Simulation summary

r2SCAN predicts that near-interfacial V_O defect with one N atom added, a-HfO2 on a-InGaZn4O7 (1.8 Å into the amorphous InGaZn4O7 from interface 1) (remark: one site in one model; the glass itself may hold the carrier; the defect moves or rebonds away from this site; includes a wider rearrangement of the stack; the same calculation in HSE06 missed its lab check) has an E(+5/+4) − EV, with EV of amorphous InGaZn4O7 of 0.37 eV. r2SCAN gives C on O's site with added H near the interface of amorphous Al2O3 on amorphous InGaZn4O7 (1.9 Å into the amorphous InGaZn4O7 from interface 1) (remark: one site in one model; one charge is only metastable; the glass itself may hold the carrier; the passivant doesn't stay bonded at the defect; includes a wider rearrangement of the stack; its depth differs with its charge; the same calculation in HSE06 missed its lab check) an E(+3/+2) − EV, with EV of amorphous InGaZn4O7 of 1.35 eV.